Relaxed structures from a DFT study of N on Si's site near the interface of pseudomorphic Si0.75Ge0.25 on Si(001)

They can include metastable forms and reference structures, such as a clean host or a free molecule. Learned potentials proposed many of the starting structures, and made any amorphous part.

A periodic cell (Ge30NSi209, charge +1), relaxed in HSE06:
240
Lattice="12.174 0 0 0 12.174 0 0 0 32.9198" pbc="T T T"
Si 7.916 0.598 0.687
Si 11.565 1.855 0.694
Si 3.038 3.029 0.71
Si 6.68 4.287 0.688
Ge 10.343 5.473 0.716
Si 1.83 6.683 0.707
Si 5.469 7.926 0.704
Ge 9.121 9.135 0.713
Ge 0.631 10.306 0.689
Si 4.272 11.564 0.716
Ge 0.014 0.023 2.09
Si 3.66 1.212 2.083
Ge 7.311 2.442 2.086
Si 10.969 3.63 2.112
Si 2.405 4.847 2.061
Si 6.108 6.109 2.055
Si 9.754 7.309 2.123
Si 1.233 8.476 2.11
Si 4.86 9.736 2.091
Si 8.473 10.978 2.092
Ge 4.25 5.491 3.438
Si 7.914 6.705 3.441
Si 1.867 0.605 3.474
Si 5.472 1.789 3.467
Si 9.165 3.02 3.488
Si 0.605 4.274 3.467
Si 11.586 7.888 3.483
Si 3.043 9.131 3.47
Si 6.675 10.346 3.47
Ge 10.309 11.563 3.506
Si 3.613 7.312 4.845
Si 7.304 8.508 4.802
Si 10.981 9.702 4.839
Si 2.471 10.967 4.833
Si 6.09 12.168 4.849
Si 9.72 1.234 4.912
Ge 1.209 2.429 4.877
Ge 4.871 3.619 4.882
Ge 8.537 4.874 4.863
Si 0.009 6.074 4.869
Si 7.887 0.621 6.243
Si 1.83 6.676 6.238
Ge 5.484 7.869 6.211
Ge 9.15 9.059 6.222
Ge 0.627 10.359 6.239
Si 4.265 11.605 6.213
Si 11.536 1.82 6.287
Si 3.032 3.041 6.293
Si 6.711 4.242 6.272
Si 10.388 5.457 6.267
Si 3.656 1.216 7.63
Si 7.307 2.428 7.631
Si 2.433 4.868 7.636
Si 6.086 6.039 7.638
Si 1.219 8.489 7.605
Ge 4.885 9.769 7.612
Ge 8.54 10.948 7.639
Si 0.002 0.022 7.659
Si 10.962 3.645 7.658
Si 9.742 7.232 7.652
Si 1.837 0.626 9.008
Si 5.478 1.844 8.986
Si 9.125 3.021 9.011
Si 0.621 4.261 9.019
Si 4.266 5.43 9.001
Si 7.908 6.634 8.991
Ge 11.587 7.888 9.046
Ge 3.02 9.129 9.031
Si 6.71 10.304 9.031
Si 10.381 11.557 9.04
Ge 6.126 0.008 10.369
Si 9.741 1.204 10.377
Si 1.253 2.45 10.376
Si 4.871 3.63 10.395
Si 8.492 4.837 10.37
Si 0.074 6.047 10.447
Ge 3.664 7.241 10.439
Ge 7.299 8.448 10.44
Si 10.964 9.747 10.429
Si 2.372 10.983 10.395
Ge 10.327 5.504 11.748
Si 7.955 0.586 11.783
Ge 11.592 1.787 11.764
Si 3.046 3.06 11.773
Si 6.683 4.258 11.766
Si 9.145 9.143 11.791
Si 0.615 10.321 11.795
Ge 4.258 11.531 11.768
Si 1.874 6.62 11.884
Si 5.477 7.779 11.879
Si 3.56 1.221 13.132
Si 7.371 2.464 13.103
Si 1.248 8.498 13.148
Ge 10.952 3.656 13.187
Si 9.701 7.33 13.155
Ge 4.877 9.669 13.207
Si 8.546 10.957 13.164
Si 0.016 12.122 13.178
Si 2.531 4.798 13.288
Si 6.06 5.953 13.296
Ge 5.542 1.617 14.372
Si 1.829 0.549 14.547
Si 0.638 4.248 14.536
Si 7.901 6.71 14.533
Ge 11.551 7.938 14.527
Si 6.738 10.344 14.532
Si 10.361 11.556 14.531
Si 9.094 3.081 14.56
Si 3.027 9.051 14.573
Si 4.34 5.233 14.853
Ge 9.778 1.244 15.916
Ge 1.375 2.465 15.918
Si 8.354 4.861 15.905
Ge 12.133 6.05 15.947
Si 3.647 7.233 15.949
Si 7.295 8.524 15.925
Si 10.944 9.772 15.934
Si 2.449 10.909 15.913
Si 6.117 12.125 15.972
N 4.779 3.952 16.14
Si 3.36 3.254 17.13
Si 6.344 4.265 17.112
Si 7.92 0.629 17.309
Si 11.646 1.873 17.311
Si 10.22 5.445 17.291
Si 1.813 6.716 17.326
Si 5.452 7.946 17.285
Si 9.119 9.143 17.282
Si 0.605 10.372 17.282
Si 4.249 11.577 17.281
Si 3.725 1.329 18.544
Si 7.191 2.496 18.546
Si 0.014 0.026 18.645
Si 10.936 3.669 18.646
Si 2.476 4.886 18.623
Si 6.036 6.091 18.608
Si 9.715 7.31 18.638
Si 1.205 8.554 18.653
Si 4.861 9.766 18.655
Si 8.515 10.966 18.654
Si 1.866 0.693 19.93
Si 9.06 3.075 19.935
Si 5.48 1.839 20.009
Si 0.619 4.274 19.969
Si 4.248 5.52 20.023
Si 7.883 6.688 19.973
Si 11.549 7.926 19.993
Si 3.033 9.163 20.008
Si 6.689 10.362 20.012
Si 10.349 11.588 19.996
Si 9.694 1.249 21.32
Si 1.213 2.461 21.342
Si 8.506 4.88 21.344
Si 0.011 6.102 21.341
Si 7.286 8.519 21.349
Si 2.447 11.024 21.322
Si 6.085 0.014 21.368
Si 4.862 3.675 21.359
Si 3.641 7.342 21.378
Si 10.947 9.757 21.353
Si 7.908 0.622 22.721
Si 11.539 1.851 22.681
Si 3.034 3.067 22.715
Si 6.69 4.274 22.72
Si 10.348 5.486 22.694
Si 1.816 6.72 22.723
Si 5.472 7.932 22.729
Si 9.12 9.136 22.707
Si 0.611 10.39 22.687
Si 4.254 11.59 22.72
Si 12.153 0.027 24.056
Si 3.642 1.241 24.078
Si 7.299 2.448 24.08
Si 10.951 3.667 24.066
Si 2.428 4.891 24.079
Si 6.083 6.1 24.081
Si 9.739 7.311 24.064
Si 1.213 8.56 24.064
Si 4.863 9.761 24.081
Si 8.514 10.964 24.074
Si 1.808 0.629 25.427
Si 5.471 1.84 25.439
Si 9.128 3.054 25.435
Si 0.601 4.276 25.434
Si 4.256 5.491 25.44
Si 7.916 6.705 25.434
Si 11.562 7.934 25.426
Si 3.036 9.149 25.436
Si 6.69 10.363 25.44
Si 10.342 11.577 25.432
Si 6.079 0.013 26.802
Si 9.735 1.228 26.799
Si 1.21 2.451 26.799
Si 4.865 3.664 26.801
Si 8.518 4.877 26.799
Si 12.169 6.105 26.793
Si 3.646 7.319 26.795
Si 7.304 8.532 26.795
Si 10.951 9.752 26.796
Si 2.424 10.977 26.792
Si 7.906 0.619 28.161
Si 11.562 1.837 28.163
Si 3.04 3.053 28.161
Si 6.691 4.267 28.162
Si 10.345 5.486 28.157
Si 1.823 6.707 28.157
Si 5.477 7.919 28.153
Si 9.127 9.143 28.16
Si 0.606 10.358 28.157
Si 4.251 11.577 28.16
Si 0.002 0.009 29.521
Si 3.648 1.229 29.527
Si 7.297 2.44 29.527
Si 10.954 3.662 29.529
Si 2.433 4.881 29.52
Si 6.076 6.092 29.52
Si 9.731 7.309 29.517
Si 1.218 8.533 29.52
Si 4.868 9.744 29.512
Si 8.518 10.968 29.525
Si 1.826 0.613 30.889
Si 5.473 1.831 30.897
Si 9.124 3.045 30.887
Si 0.615 4.268 30.886
Si 4.254 5.484 30.892
Si 7.901 6.702 30.877
Si 11.562 7.912 30.871
Si 3.053 9.129 30.882
Si 6.688 10.355 30.881
Si 10.35 11.579 30.88
Si 8.493 4.87 32.234
Si 0.018 6.1 32.242
Si 7.273 8.519 32.237
Si 10.952 9.738 32.216
Si 2.475 10.962 32.237
Si 6.086 0 32.256
Si 9.743 1.223 32.257
Si 1.219 2.44 32.252
Si 4.855 3.657 32.261
Si 3.649 7.307 32.263

A periodic cell (Ge30NSi209, net moment 1 μB), relaxed in HSE06:
240
Lattice="12.174 0 0 0 12.174 0 0 0 32.9198" pbc="T T T"
Si 7.917 0.595 0.689
Si 11.565 1.85 0.694
Si 3.039 3.026 0.711
Si 6.681 4.284 0.689
Ge 10.345 5.469 0.717
Si 1.831 6.68 0.708
Si 5.472 7.923 0.705
Ge 9.122 9.132 0.715
Ge 0.632 10.303 0.692
Si 4.273 11.56 0.718
Ge 0.016 0.019 2.094
Si 3.662 1.208 2.085
Ge 7.312 2.438 2.089
Si 10.969 3.623 2.113
Si 2.407 4.843 2.062
Si 6.11 6.104 2.056
Si 9.755 7.304 2.125
Si 1.235 8.471 2.112
Si 4.863 9.732 2.092
Si 8.474 10.975 2.095
Ge 4.253 5.484 3.441
Si 7.917 6.698 3.443
Si 1.87 0.598 3.477
Si 5.473 1.782 3.471
Si 9.166 3.015 3.491
Si 0.605 4.264 3.466
Si 11.587 7.882 3.485
Si 3.047 9.123 3.471
Si 6.677 10.339 3.473
Ge 10.31 11.557 3.51
Si 3.616 7.304 4.847
Si 7.307 8.499 4.804
Si 10.983 9.694 4.842
Si 2.477 10.959 4.834
Si 9.72 1.228 4.916
Ge 1.212 2.423 4.881
Ge 4.872 3.612 4.887
Ge 8.538 4.867 4.868
Si 0.008 6.063 4.867
Si 6.093 12.161 4.854
Si 7.888 0.613 6.25
Si 1.83 6.659 6.234
Ge 5.487 7.86 6.215
Ge 9.152 9.051 6.226
Ge 0.634 10.347 6.238
Si 4.268 11.596 6.218
Si 11.538 1.812 6.29
Si 3.034 3.031 6.299
Si 6.713 4.233 6.277
Si 10.391 5.448 6.271
Si 3.661 1.207 7.636
Si 7.308 2.42 7.638
Si 2.437 4.858 7.641
Si 6.086 6.03 7.643
Si 1.217 8.469 7.597
Ge 4.888 9.758 7.616
Ge 8.541 10.937 7.644
Si 0.013 0.011 7.655
Si 10.964 3.637 7.664
Si 9.743 7.222 7.658
Si 1.841 0.614 9.012
Si 5.481 1.832 8.998
Si 9.129 3.01 9.017
Si 0.626 4.247 9.026
Si 4.27 5.416 9.01
Si 7.91 6.622 8.997
Ge 3.013 9.105 9.019
Si 6.71 10.297 9.039
Si 10.394 11.544 9.031
Ge 11.59 7.877 9.05
Si 9.751 1.183 10.367
Si 1.265 2.441 10.388
Si 4.874 3.62 10.409
Si 8.487 4.824 10.38
Ge 3.667 7.231 10.442
Ge 7.297 8.437 10.444
Si 10.965 9.738 10.431
Si 2.374 10.953 10.377
Ge 6.125 12.168 10.381
Si 0.078 6.036 10.453
Si 7.972 0.587 11.774
Ge 11.593 1.78 11.762
Si 3.057 3.034 11.797
Si 6.69 4.231 11.786
Ge 10.329 5.493 11.751
Si 9.144 9.138 11.794
Si 0.618 10.319 11.792
Ge 4.231 11.522 11.754
Si 1.879 6.61 11.892
Si 5.476 7.77 11.89
Si 3.618 1.19 13.13
Si 7.352 2.412 13.101
Si 1.251 8.498 13.149
Ge 10.947 3.645 13.194
Si 9.7 7.322 13.154
Ge 4.884 9.674 13.2
Si 8.543 10.953 13.161
Si 0.028 12.123 13.182
Si 2.543 4.792 13.3
Si 6.053 5.937 13.305
Ge 5.518 1.728 14.438
Si 1.853 0.571 14.529
Si 9.072 3.068 14.545
Si 0.637 4.25 14.535
Si 7.902 6.692 14.534
Ge 11.549 7.94 14.525
Si 6.742 10.336 14.546
Si 10.362 11.558 14.524
Si 3.027 9.078 14.571
Si 4.329 5.267 14.886
Ge 9.772 1.245 15.913
Ge 1.388 2.476 15.92
Si 8.341 4.844 15.904
Ge 12.129 6.052 15.945
Si 3.637 7.269 15.949
Si 7.298 8.511 15.912
Si 10.943 9.777 15.93
Si 2.451 10.937 15.91
Si 6.118 12.137 15.911
N 4.725 4.109 16.261
Si 6.325 4.307 17.138
Si 3.346 3.304 17.159
Si 7.895 0.631 17.288
Si 11.646 1.881 17.299
Si 10.208 5.447 17.285
Si 1.806 6.731 17.327
Si 5.452 7.961 17.285
Si 9.113 9.148 17.275
Si 0.606 10.386 17.274
Si 4.271 11.601 17.26
Si 3.725 1.348 18.531
Si 7.181 2.507 18.532
Si 0.012 0.038 18.639
Si 10.931 3.674 18.641
Si 2.451 4.91 18.646
Si 6.04 6.122 18.629
Si 9.712 7.318 18.633
Si 4.86 9.79 18.643
Si 8.509 10.98 18.641
Si 1.2 8.569 18.65
Si 1.868 0.705 19.92
Si 9.05 3.082 19.925
Si 5.477 1.85 20.004
Si 0.6 4.288 19.98
Si 4.243 5.536 20.028
Si 7.886 6.711 19.984
Si 11.545 7.936 19.99
Si 3.035 9.175 20
Si 6.688 10.374 20.006
Si 10.343 11.596 19.987
Si 9.689 1.258 21.312
Si 1.21 2.469 21.338
Si 8.503 4.888 21.34
Si 0 6.116 21.347
Si 10.943 9.768 21.349
Si 2.445 11.036 21.316
Si 6.082 0.025 21.363
Si 4.859 3.685 21.355
Si 3.637 7.357 21.379
Si 7.287 8.539 21.354
Si 7.906 0.631 22.717
Si 11.536 1.858 22.676
Si 3.031 3.075 22.711
Si 6.687 4.283 22.716
Si 10.34 5.495 22.697
Si 1.812 6.731 22.723
Si 5.47 7.944 22.73
Si 9.119 9.15 22.71
Si 0.61 10.398 22.682
Si 4.253 11.599 22.716
Si 12.151 0.034 24.052
Si 3.64 1.248 24.075
Si 7.297 2.456 24.078
Si 10.949 3.673 24.063
Si 2.425 4.898 24.077
Si 6.081 6.109 24.079
Si 9.733 7.321 24.065
Si 1.209 8.569 24.063
Si 4.86 9.772 24.081
Si 8.513 10.976 24.076
Si 1.807 0.635 25.424
Si 5.47 1.846 25.437
Si 9.127 3.06 25.434
Si 0.6 4.281 25.432
Si 4.255 5.497 25.438
Si 7.912 6.712 25.436
Si 11.559 7.94 25.426
Si 3.034 9.156 25.435
Si 6.688 10.37 25.441
Si 10.341 11.585 25.433
Si 6.078 0.019 26.802
Si 9.734 1.234 26.8
Si 1.209 2.456 26.797
Si 4.864 3.669 26.799
Si 8.517 4.883 26.798
Si 12.168 6.11 26.792
Si 3.644 7.325 26.794
Si 7.301 8.538 26.796
Si 10.95 9.758 26.797
Si 2.422 10.982 26.792
Si 7.906 0.622 28.161
Si 11.563 1.841 28.163
Si 3.04 3.056 28.16
Si 6.69 4.27 28.162
Si 10.344 5.489 28.157
Si 1.823 6.71 28.157
Si 5.475 7.922 28.153
Si 9.126 9.146 28.161
Si 0.605 10.361 28.157
Si 4.25 11.581 28.16
Si 0.001 0.011 29.521
Si 3.648 1.231 29.528
Si 7.296 2.442 29.528
Si 10.954 3.665 29.529
Si 2.433 4.883 29.52
Si 6.076 6.094 29.52
Si 9.731 7.312 29.517
Si 1.218 8.535 29.521
Si 4.867 9.746 29.513
Si 8.517 10.971 29.525
Si 1.827 0.613 30.89
Si 5.473 1.831 30.898
Si 9.124 3.045 30.888
Si 0.615 4.268 30.887
Si 4.255 5.484 30.892
Si 7.901 6.701 30.877
Si 11.562 7.912 30.872
Si 3.053 9.129 30.883
Si 6.688 10.355 30.882
Si 10.35 11.578 30.881
Si 8.494 4.869 32.235
Si 0.019 6.099 32.243
Si 7.274 8.518 32.238
Si 10.953 9.738 32.217
Si 2.476 10.962 32.239
Si 6.086 -0.001 32.257
Si 9.742 1.221 32.257
Si 1.219 2.439 32.253
Si 4.855 3.656 32.262
Si 3.65 7.306 32.264

A periodic cell (Ge30NSi209, charge -1), relaxed in HSE06:
240
Lattice="12.174 0 0 0 12.174 0 0 0 32.9198" pbc="T T T"
Si 7.918 0.589 0.688
Si 11.566 1.843 0.693
Si 3.04 3.019 0.71
Si 6.683 4.277 0.688
Ge 10.346 5.462 0.716
Si 1.833 6.673 0.707
Si 5.474 7.916 0.704
Ge 9.123 9.125 0.714
Ge 0.633 10.297 0.692
Si 4.274 11.554 0.717
Ge 0.017 0.012 2.095
Si 3.664 1.201 2.085
Ge 7.314 2.431 2.089
Si 10.97 3.615 2.112
Si 2.408 4.836 2.062
Si 6.112 6.097 2.056
Si 9.757 7.297 2.125
Si 1.237 8.464 2.112
Si 4.866 9.724 2.092
Si 8.475 10.967 2.095
Ge 4.255 5.474 3.442
Si 7.919 6.689 3.444
Si 1.872 0.589 3.478
Si 5.475 1.773 3.472
Si 9.169 3.006 3.493
Si 0.607 4.254 3.465
Si 11.59 7.873 3.485
Si 3.05 9.114 3.471
Si 6.68 10.33 3.474
Ge 10.312 11.548 3.512
Si 3.619 7.294 4.848
Si 7.31 8.489 4.806
Si 10.986 9.683 4.844
Si 2.481 10.949 4.834
Si 9.723 1.219 4.918
Ge 1.215 2.413 4.883
Ge 4.876 3.602 4.89
Ge 8.542 4.858 4.871
Si 0.011 6.052 4.866
Si 6.096 12.152 4.856
Si 1.833 6.645 6.233
Ge 5.49 7.848 6.218
Ge 9.156 9.038 6.229
Ge 0.64 10.334 6.238
Si 4.272 11.585 6.221
Si 7.892 0.601 6.253
Si 11.542 1.8 6.293
Si 3.038 3.019 6.302
Si 6.717 4.221 6.281
Si 10.397 5.436 6.275
Si 3.667 1.196 7.641
Si 7.311 2.408 7.644
Si 2.442 4.846 7.645
Si 6.09 6.017 7.648
Si 1.221 8.453 7.597
Ge 4.89 9.745 7.619
Ge 8.545 10.924 7.647
Si 10.971 3.625 7.669
Si 9.746 7.208 7.663
Si 0.021 12.172 7.655
Si 1.847 0.601 9.016
Si 5.486 1.819 9.007
Si 9.135 2.997 9.021
Si 0.635 4.232 9.033
Si 4.275 5.399 9.016
Si 7.913 6.605 9.004
Ge 3.014 9.088 9.02
Si 6.713 10.284 9.042
Si 10.403 11.532 9.03
Ge 11.596 7.864 9.054
Si 9.757 1.166 10.366
Si 1.281 2.428 10.399
Si 4.879 3.607 10.421
Si 8.484 4.805 10.39
Ge 3.672 7.216 10.446
Ge 7.298 8.422 10.448
Si 10.97 9.727 10.434
Si 2.384 10.938 10.376
Ge 6.13 12.15 10.386
Si 0.084 6.023 10.458
Si 7.98 0.581 11.771
Ge 11.599 1.769 11.761
Si 3.075 2.996 11.818
Si 6.702 4.189 11.806
Ge 10.332 5.477 11.753
Si 9.148 9.125 11.795
Si 0.624 10.311 11.792
Ge 4.228 11.518 11.757
Si 1.887 6.594 11.9
Si 5.48 7.749 11.899
Si 7.295 2.344 13.125
Si 1.258 8.491 13.15
Si 3.716 1.178 13.162
Ge 10.942 3.628 13.2
Si 9.7 7.307 13.154
Ge 4.894 9.665 13.194
Si 8.545 10.942 13.155
Si 0.045 12.121 13.186
Si 2.555 4.774 13.305
Si 6.051 5.909 13.311
Si 1.89 0.582 14.504
Si 9.043 3.046 14.52
Si 0.638 4.244 14.532
Si 7.899 6.68 14.535
Ge 11.551 7.936 14.522
Si 6.742 10.342 14.55
Si 10.366 11.558 14.517
Ge 5.452 1.975 14.591
Si 3.03 9.092 14.571
Si 4.323 5.276 14.905
Si 6.101 0.02 15.821
Ge 9.766 1.246 15.907
Ge 1.405 2.475 15.914
Si 8.327 4.824 15.895
Ge 12.127 6.048 15.943
Si 3.633 7.283 15.943
Si 7.297 8.509 15.901
Si 10.945 9.777 15.924
Si 2.456 10.955 15.904
N 4.665 4.276 16.395
Si 3.333 3.336 17.183
Si 6.313 4.331 17.156
Si 4.299 11.619 17.226
Si 7.867 0.624 17.254
Si 11.65 1.883 17.283
Si 10.197 5.442 17.273
Si 1.804 6.736 17.323
Si 5.452 7.967 17.28
Si 9.111 9.148 17.266
Si 0.61 10.392 17.264
Si 3.728 1.354 18.512
Si 7.175 2.506 18.512
Si 0.011 0.043 18.629
Si 10.928 3.673 18.632
Si 6.046 6.14 18.64
Si 9.71 7.317 18.624
Si 1.198 8.576 18.643
Si 4.862 9.807 18.623
Si 8.503 10.989 18.622
Si 2.43 4.924 18.663
Si 1.872 0.71 19.906
Si 9.042 3.082 19.909
Si 5.475 1.855 19.992
Si 0.583 4.298 19.986
Si 4.241 5.545 20.025
Si 7.888 6.725 19.989
Si 11.542 7.941 19.982
Si 3.039 9.184 19.986
Si 6.688 10.38 19.995
Si 10.338 11.601 19.971
Si 9.687 1.262 21.302
Si 1.208 2.471 21.329
Si 4.857 3.69 21.347
Si 8.502 4.891 21.33
Si 12.163 6.125 21.349
Si 10.938 9.775 21.338
Si 2.444 11.041 21.305
Si 6.081 0.031 21.353
Si 3.636 7.366 21.373
Si 7.288 8.552 21.353
Si 7.904 0.635 22.709
Si 11.534 1.858 22.667
Si 3.029 3.078 22.703
Si 6.685 4.286 22.709
Si 10.332 5.499 22.696
Si 1.81 6.737 22.717
Si 5.47 7.95 22.725
Si 9.119 9.159 22.709
Si 0.609 10.401 22.671
Si 4.252 11.602 22.707
Si 12.149 0.036 24.045
Si 3.639 1.251 24.067
Si 7.296 2.459 24.071
Si 10.948 3.674 24.057
Si 2.424 4.901 24.069
Si 6.079 6.112 24.072
Si 9.728 7.325 24.063
Si 1.206 8.573 24.058
Si 4.859 9.776 24.076
Si 8.512 10.982 24.073
Si 1.806 0.635 25.418
Si 5.469 1.847 25.431
Si 9.126 3.061 25.428
Si 0.599 4.282 25.426
Si 4.253 5.498 25.431
Si 7.908 6.714 25.433
Si 11.557 7.941 25.421
Si 3.032 9.158 25.43
Si 6.687 10.373 25.436
Si 10.342 11.587 25.429
Si 6.077 0.021 26.797
Si 9.734 1.236 26.797
Si 1.209 2.456 26.792
Si 4.863 3.67 26.794
Si 8.516 4.883 26.794
Si 12.167 6.11 26.787
Si 3.643 7.325 26.788
Si 7.299 8.539 26.793
Si 10.948 9.758 26.793
Si 2.421 10.983 26.788
Si 5.473 7.921 28.15
Si 7.906 0.621 28.158
Si 11.563 1.84 28.16
Si 3.04 3.055 28.155
Si 6.69 4.268 28.157
Si 10.344 5.487 28.153
Si 1.822 6.708 28.153
Si 9.125 9.144 28.158
Si 0.605 10.36 28.154
Si 4.249 11.58 28.156
Si 0.001 0.009 29.519
Si 3.648 1.23 29.524
Si 7.296 2.44 29.525
Si 10.954 3.663 29.527
Si 2.433 4.881 29.516
Si 6.075 6.092 29.516
Si 9.73 7.309 29.514
Si 1.217 8.532 29.518
Si 4.866 9.745 29.51
Si 8.517 10.969 29.522
Si 1.827 0.609 30.888
Si 5.473 1.827 30.895
Si 9.125 3.041 30.885
Si 0.616 4.264 30.884
Si 4.255 5.48 30.89
Si 7.902 6.697 30.875
Si 11.563 7.908 30.87
Si 3.053 9.125 30.881
Si 6.688 10.351 30.88
Si 10.35 11.574 30.879
Si 8.494 4.864 32.233
Si 0.019 6.095 32.241
Si 7.275 8.514 32.236
Si 10.954 9.733 32.216
Si 2.476 10.957 32.237
Si 9.743 1.216 32.256
Si 1.22 2.434 32.251
Si 4.856 3.651 32.26
Si 3.651 7.301 32.262
Si 6.087 12.169 32.256
